DFT results

formula & space group & functional & V/N [Å^3/atom] \\
\hline
Bi$_{2}$SnMg & P4/mmm, No. 123 & DFT (PBEsol) & 27.3 \\